Computed values

Compound	Case	Method	Remark	Result
amorphous In-Zn-O with In:Zn = 1:2	In atom (bonded to 6 O; 2.86 Å from the defect) at interstitial H (charge -1; as H on metal; nearest metals In at 1.8 Å, Zn at 1.9 Å, Zn at 2.1 Å, In at 2.9 Å and In at 2.9 Å)	LAK on r2SCAN geometries	such values missed their lab check, which had only other elements; a learned potential made the glass; usually not the lowest form at this charge	¹¹⁵In C_Q -140 MHz
amorphous In-Zn-O with In:Zn = 1:1	In atom (bonded to 6 O at 2.10 to 2.32 Å), undefected host, quenched structure no. 5	HSE06 on r2SCAN geometries	such values missed their lab check, which had only other elements; a learned potential made the glass	¹¹⁵In C_Q 177 MHz
a-InGaZnO (In:Ga:Zn = 10:1:1)	In atom (bonded to 5 O; 3.70 Å from the defect) at an O vacancy holding one H (charge -1; as H on metal; the missing O was bonded to 4 In; nearest metals In at 2.0 Å, In at 2.0 Å, In at 2.5 Å, In at 2.5 Å and Zn at 3.4 Å)	r2SCAN	such values missed their lab check, which had only other elements; a learned potential made the glass; it may ionize in a larger cell; metals trap two of the electrons, and in HSE06 such forms are almost never as stable as charge +1	¹¹⁵In C_Q 149 MHz; asymmetry parameter η of the electric field gradient tensor 0.33
a-InGaZnO (In:Ga:Zn = 2:1:2)	In atom (bonded to 6 O; 3.21 Å from the defect) at an O vacancy holding two H (charge +2; as one H on metal and a hydroxyl; the missing O was bonded to 2 In and 1 Zn; nearest metals In at 1.8 Å, Zn at 2.5 Å, Zn at 2.7 Å, In at 2.8 Å and Zn at 3.2 Å)	LAK on r2SCAN geometries	such values missed their lab check, which had only other elements; a learned potential made the glass; the structure isn't a minimum in HSE06; includes a lasting rearrangement of the glass; the sign means little, as η is near 1	¹¹⁵In C_Q -123 MHz
amorphous In-Ga-O with In:Ga = 1:5	In atom (bonded to 6 O; 3.46 Å from the defect) at interstitial H (charge +1; as a hydroxyl; nearest metals Ga at 2.4 Å, Ga at 2.5 Å, Ga at 2.6 Å, Ga at 3.0 Å and Ga at 3.4 Å)	LAK on r2SCAN geometries	such values missed their lab check, which had only other elements; a learned potential made the glass	¹¹⁵In C_Q 187 MHz
a-InGaZnO (In:Ga:Zn = 5:1:3)	In atom (bonded to 5 O; to 6 O without the defect; 2.17 Å from the defect) at an O vacancy (charge +2; the missing O was bonded to 1 In and 3 Zn; nearest metals Zn at 2.2 Å, In at 2.2 Å, Zn at 2.3 Å, Zn at 2.3 Å and In at 2.8 Å)	r2SCAN	such values missed their lab check, which had only other elements; a learned potential made the glass	¹¹⁵In C_Q 155 MHz; asymmetry parameter η of the electric field gradient tensor 0.32
a-InGaZnO (In:Ga:Zn = 2:1:1)	In atom (with a share of the trapped electrons; neighbours O at 2.11, 2.13, 2.26, 2.42 and 2.47 Å; nearest metal In at 2.79 Å; 2.28 Å from the defect) at an O vacancy holding one H (charge -1; as H on metal; the missing O was bonded to 3 In and 1 Zn; nearest metals In at 1.8 Å, In at 2.1 Å, Zn at 2.2 Å, In at 2.3 Å and Ga at 3.2 Å)	LAK on r2SCAN geometries	such values missed their lab check, which had only other elements; a learned potential made the glass; it may ionize in a larger cell; metals trap two of the electrons, and in HSE06 such forms are almost never as stable as charge +1	¹¹⁵In C_Q -351 MHz; asymmetry parameter η of the electric field gradient tensor 0.78
amorphous In-Zn oxide (In:Zn = 5:1)	In atom (bonded to 6 O; 3.18 Å from the defect) at an O vacancy (charge 0; the missing O was bonded to 3 In; nearest metals In at 2.3 Å, In at 2.3 Å, In at 2.4 Å, In at 2.8 Å and In at 3.2 Å)	r2SCAN	such values missed their lab check, which had only other elements; a learned potential made the glass	¹¹⁵In C_Q 171 MHz; asymmetry parameter η of the electric field gradient tensor 0.84
amorphous In-Ga-O with In:Ga = 1:1	In atom (bonded to 6 O at 2.07 to 2.36 Å), undefected host, quenched structure no. 8	r2SCAN	such values missed their lab check, which had only other elements; a learned potential made the glass	¹¹⁵In C_Q 179 MHz; asymmetry parameter η of the electric field gradient tensor 0.63
amorphous In2O3	In atom (with a share of the trapped electrons; neighbours O at 2.16, 2.18, 2.19, 2.25 and 2.53 Å; nearest metal In at 2.85 Å; 3.92 Å from the defect) at interstitial H (charge -1; as a hydroxyl; nearest metals In at 2.6 Å, In at 2.7 Å, In at 2.8 Å, In at 3.5 Å and In at 3.6 Å)	r2SCAN	such values missed their lab check, which had only other elements; a learned potential made the glass; the structure isn't a minimum in HSE06; it may ionize in a larger cell; metals trap two of the electrons, and in HSE06 such forms are almost never as stable as charge +1; includes a lasting rearrangement of the glass	¹¹⁵In C_Q -151 MHz; asymmetry parameter η of the electric field gradient tensor 0.82
amorphous In-Ga oxide (In:Ga = 2:1)	In atom (bonded to 5 O; to 6 O without the defect; 2.77 Å from the defect) at interstitial H (charge +1; as a hydroxyl; nearest metals In at 2.3 Å, In at 2.5 Å, In at 2.8 Å, In at 2.8 Å and In at 2.8 Å)	r2SCAN	such values missed their lab check, which had only other elements; a learned potential made the glass	¹¹⁵In C_Q -286 MHz; asymmetry parameter η of the electric field gradient tensor 0.51
a-InGaZnO (In:Ga:Zn = 5:1:6)	In atom (with a share of the trapped electrons; neighbours O at 2.14, 2.20, 2.24 and 2.36 Å; H at 2.03 Å; nearest metal In at 2.89 Å; 1.85 Å from the defect) at an O vacancy with one H 2.6 Å away (charge -1; as H on metal; the missing O was bonded to 2 In and 2 Zn; the metals nearest to the vacant site are In at 1.6 Å, In at 1.9 Å, Zn at 2.6 Å, Zn at 2.7 Å and Zn at 2.9 Å)	HSE06 on r2SCAN geometries	such values missed their lab check, which had only other elements; a learned potential made the glass; it may ionize in a larger cell; metals trap two of the electrons, and in HSE06 such forms are almost never as stable as charge +1	¹¹⁵In C_Q 174 MHz; asymmetry parameter η of the electric field gradient tensor 0.85
a-InGaZnO (In:Ga:Zn = 1:3:6)	In atom (bonded to 6 O; to 5 O without the defect; 2.75 Å from the defect) at interstitial H (charge -1; as a hydroxyl; nearest metals Zn at 2.5 Å, Zn at 2.6 Å, In at 2.7 Å, In at 2.8 Å and In at 3.1 Å)	LAK on r2SCAN geometries	such values missed their lab check, which had only other elements; a learned potential made the glass; metals trap two of the electrons, and in HSE06 such forms are almost never as stable as charge +1	¹¹⁵In C_Q 275 MHz
amorphous In-Ga-O with In:Ga = 3:1	In atom (bonded to 5 O at 2.05 to 2.14 Å), undefected host, quenched structure no. 8	r2SCAN	such values missed their lab check, which had only other elements; a learned potential made the glass	¹¹⁵In C_Q -101 MHz; asymmetry parameter η of the electric field gradient tensor 0.70
a-InGaZnO (In:Ga:Zn = 1:2:1)	In atom (bonded to 5 O at 2.08 to 2.27 Å), undefected host, quenched structure no. 7	r2SCAN	such values missed their lab check, which had only other elements; a learned potential made the glass	¹¹⁵In C_Q -162 MHz; asymmetry parameter η of the electric field gradient tensor 0.88
amorphous phase of InGaZnO₄ (270 K/ps quench)	In atom (bonded to 6 O; 2.98 Å from the defect) at interstitial H (charge +1; as a hydroxyl; nearest metals Zn at 2.3 Å, Zn at 2.5 Å, Ga at 2.7 Å, Ga at 3.0 Å and In at 3.0 Å)	r2SCAN	such values missed their lab check, which had only other elements; a learned potential made the glass	¹¹⁵In C_Q -175 MHz; asymmetry parameter η of the electric field gradient tensor 0.32
amorphous In-Zn-O with In:Zn = 2:1	In atom (bonded to 6 O at 2.11 to 2.33 Å), undefected host, quenched structure no. 7	HSE06 on r2SCAN geometries	such values missed their lab check, which had only other elements; a learned potential made the glass	¹¹⁵In C_Q 201 MHz
a-InGaZnO (In:Ga:Zn = 2:1:3)	In atom (with a share of the trapped electrons; neighbours O at 2.14, 2.16, 2.22 and 2.56 Å; nearest metal Zn at 2.81 Å; 1.44 Å from the defect) at an O vacancy (charge 0; the missing O was bonded to 1 In and 3 Zn; nearest metals In at 1.4 Å, Zn at 1.9 Å, Zn at 2.0 Å, Zn at 2.2 Å and Zn at 3.2 Å)	LAK on r2SCAN geometries	such values missed their lab check, which had only other elements; a learned potential made the glass; the sign means little, as η is near 1	¹¹⁵In C_Q 235 MHz; asymmetry parameter η of the electric field gradient tensor 0.95
amorphous In-Ga-Zn oxide (In:Ga:Zn = 3:1:1)	In atom (bonded to 5 O at 2.10 to 2.26 Å), defect-free, quenched sample 6	HSE06 on r2SCAN geometries	such values missed their lab check, which had only other elements; a learned potential made the glass	¹¹⁵In C_Q 319 MHz
amorphous In-Ga-Zn oxide (In:Ga:Zn = 4:1:1)	In atom (bonded to 6 O; 3.24 Å from the defect) at interstitial H (charge +1; as a hydroxyl; nearest metals Ga at 2.7 Å, In at 2.7 Å, In at 2.8 Å, In at 2.9 Å and In at 3.0 Å)	r2SCAN	such values missed their lab check, which had only other elements; a learned potential made the glass; includes a lasting rearrangement of the glass; the sign means little, as η is near 1	¹¹⁵In C_Q -214 MHz; asymmetry parameter η of the electric field gradient tensor 0.96
a-InGaZnO (In:Ga:Zn = 3:2:1)	In atom (with a share of the trapped electrons; neighbours O at 2.08, 2.13, 2.16 and 2.19 Å; nearest metal In at 2.90 Å; 4.51 Å from the defect) at interstitial H (charge -1; as a hydroxyl; nearest metals Ga at 2.4 Å, In at 2.5 Å, In at 2.8 Å, In at 3.0 Å and In at 3.6 Å)	LAK on r2SCAN geometries	such values missed their lab check, which had only other elements; a learned potential made the glass; it may ionize in a larger cell; metals trap two of the electrons, and in HSE06 such forms are almost never as stable as charge +1	¹¹⁵In C_Q 117 MHz; asymmetry parameter η of the electric field gradient tensor 0.48
a-InGaZnO (In:Ga:Zn = 2:3:1)	In atom (bonded to 5 O; 3.33 Å from the defect) at an O vacancy holding one H (charge -1; as H on metal; the missing O was bonded to 2 In and 2 Ga; nearest metals Ga at 1.8 Å, In at 2.4 Å, Ga at 2.5 Å, In at 3.1 Å and In at 3.3 Å)	r2SCAN	such values missed their lab check, which had only other elements; a learned potential made the glass; it may ionize in a larger cell; metals trap two of the electrons, and in HSE06 such forms are almost never as stable as charge +1	¹¹⁵In C_Q -260 MHz; asymmetry parameter η of the electric field gradient tensor 0.76
amorphous In-Zn-O with In:Zn = 1:3	In atom (bonded to 4 O at 2.02 to 2.13 Å), undefected host, quenched structure no. 6	r2SCAN	such values missed their lab check, which had only other elements; a learned potential made the glass	¹¹⁵In C_Q 290 MHz; asymmetry parameter η of the electric field gradient tensor 0.83